First-principles data

crystal  space group  case  theory  remark  ΔE_sub [eV]
Ba1 Nb7 O9  P4/mmm  Se_O (site 1 of 4), 1 of 18 replaced  r2SCAN+rVV10  -  4.60
Fe3 Si1  Fm-3m  Sn_Fe (next to 8 Fe), 1 of 24 replaced  SOGGA11  doubtful: it includes the strain energy of another functional's geometry  1.81
Ag1 Ba2 Cu1  Pmc21  La_Ba (next to 4 Ag and 3 Cu), 1 of 16 replaced  r2SCAN+SOC  doubtful: it includes the strain energy of another functional's geometry  0.21
ordered Ga0.625Al0.375As0.875Sb0.125  Pm  Be_Al (site 1 of 3), 1 of 6 replaced  PET-MAD-S 1.6 (machine-learned potential)  -  0.81
NiCu2Al2  R3m  In substituting for Al (next to 6 Al and 6 Cu), 1 in 14  HSE06  -  1.00
Ag2 In5  I4/mmm  Al_In (site 2 of 3), 1 of 25 replaced  PBEsol  -  0.20
Bi3 Sb1 Y4  P2/c  Se_Bi (site 3 of 3), 1 of 12 replaced  HSE06  -  -1.69
Mg1 Sn4 Te5  C2/m  In_Sn (site 2 of 2), 1 of 12 replaced  N12  doubtful: it includes the strain energy of another functional's geometry  0.23
Co1 Ge4 Pt1  R-3m  Ga_Pt, 1 of 4 replaced  MACE-MPA-0 (machine-learned potential)  -  1.55
WMo3S2Te6  Pm  Nb substituting for Mo (site 3 of 3), 1 in 6  optB88-vdW  doubtful: it includes the strain energy of another functional's geometry  -1.02
orthorhombic GeSe  -  Si_Ge, 1 of 16 replaced  PBEsol  doubtful: it includes the strain energy of another functional's geometry  0.43
Se2 Si1  P21/c  Cr_Si (site 1 of 2), 1 of 8 replaced  rev-vdW-DF2  -  0.94
InAl5As5Sb  Pm  Si substituting for As (site 2 of 5), 1 in 20  r²SCAN  -  1.96
1T-TiSe2  -  Mo_Ti, 1 of 9 replaced  MACE-MPA-0 (machine-learned potential)  doubtful: it includes the strain energy of another functional's geometry  1.87
ordered Mg0.375Zn0.625S  P3m1  P_S (site 5 of 8), 1 of 24 replaced  PBEsol  -  3.51
D019 Ti3In  P63/mmc  Au substituting for In, 1 in 6  PBEsol  -  -0.03
CuBi  -  Ge substituting for Bi (11-fold site) in a sheet, 1 in 16  r²SCAN  doubtful  0.48
Sn3GeSi6  Cm  Pb substituting for Sn (site 1 of 3), 1 in 9  HSE06  doubtful: it includes the strain energy of another functional's geometry  0.60
trirutile Ta2VO6  -  Pt_Ta, 1 of 8 replaced  PBEsol  not the ground state  5.97
Ga1 Hf1 V1  I4/mmm  W_V, 1 of 10 replaced  PET-OMat-S (machine-learned potential)  -  0.07
ordered In0.5Al1.5BAs3  P1  Ge_B (site 1 of 2), 1 of 4 replaced  PBEsol  -  -1.24
Ag2 I4 Zn1  Pmn21  Bi_Zn, 1 of 4 replaced  PBEsol  -  1.75
SrAg2S2  P-3m1  Pb substituting for Sr, 1 in 9  PET-MAD-S 1.6 (machine-learned potential)  -  3.68
F5 Ga1 Sn1  C2/c  Bi_Sn, 1 of 4 replaced  PBEsol  -  1.47
ordered Sn0.5Ge0.5Se  -  Bi_Se (next to 2 Ge and 1 Sn) in a sheet, 1 of 16 replaced  SG4  doubtful  1.39
Ca1 Se4 Y2  Imma  Cl_Se (4-fold site), 1 of 32 replaced  PET-OMat-S (machine-learned potential)  -  -0.94
Ag1 Br3 Rb2  Pnma  Pt_Ag, 1 of 8 replaced  PET-OMat-S (machine-learned potential)  -  2.54
W4Ag  I4/m  Au substituting for Ag, 1 in 5  PBEsol  -  -0.66
Ga13 Mg3  Amm2  Zn_Ga (site 3 of 7), 1 of 26 replaced  PBEsol  -  0.14
Hf2 S10 Sn1 Ti2  -  As_S (next to 1 Sn and 2 Ti) in a sheet, 1 of 30 replaced  HSE06  doubtful  2.67
C2 Si1 Ti1  P3m1  B_Si, 1 of 9 replaced  PET-OMat-S (machine-learned potential)  -  2.56
ordered Hg0.5Cd0.5S0.5Te0.5  R3m  As_S, 1 of 7 replaced  rMS-RPBEl  -  0.82